Formula; Space group; Theory; Remark; Formation energy referenced to the C222 phases of K₂Ag₂ZrS₄ and K₂Au₂ZrS₄ [meV per atom]
K2AgAuZrS4; C222; WC; doubtful: it includes the strain energy of another functional's geometry; 1.431